Simulation summary

When gaseous TiO⁻ (doublet, anion of: titanium monoxide) is calculated with ωB97X-D3(BJ), the zero-point vibrational energy (ZPVE) is 0.063 eV and the harmonic wave number ν̃_harm is 1017 cm⁻¹.
We ran ωB97X-D3(BJ) on gaseous Al(O)H⁻ (doublet, anion of: hydridooxoaluminium) and found that its zero-point vibrational energy (ZPVE) is 0.192 eV.
When gaseous In(OAc)3⁺ (doublet, rearranged, cation of: tris(acetato)indium) is calculated with ωB97X-D3(BJ), the zero-point vibrational energy (ZPVE) is 4.170 eV.
We ran ωB97X-D3(BJ) on gaseous ReI2⁻ (quintet, anion of: rhenium diiodide) and found that its zero-point vibrational energy (ZPVE) is 0.029 eV.
We ran ωB97X-D3(BJ) on gaseous SnCl3⁺ (singlet, cation of: tin trichloride) and found that its zero-point vibrational energy (ZPVE) is 0.105 eV.
We ran ωB97X-D3(BJ) on gaseous Ti(NEtMe)2 (name: bis(ethylmethylamido)titanium) and found that its zero-point vibrational energy (ZPVE) is 5.995 eV.
When gaseous Ti(SMe)4 (name: tetrakis(methanethiolato)titanium) is calculated with ωB97X-D3(BJ), the zero-point vibrational energy (ZPVE) is 4.298 eV.
We ran ωB97X-D3(BJ) on gaseous BBrI2 (name: bromodiiodoborane) and found that its zero-point vibrational energy (ZPVE) is 0.149 eV.